DFT results

We ran PBE on Ru2GeSi (space group P21, monoclinic) and found that its lattice constant a is 4.807 Å, its lattice constant b is 4.817 Å, its lattice constant c is 4.826 Å, its density is 9.003 g/cm³, its mean distance to the nearest neighbour is 2.428 Å and its β of the conventional cell is 91.06 °.
We ran LAK on SnSi4C5 (space group R3m, rhombohedral) and found that its electron effective mass is 0.40 electron masses.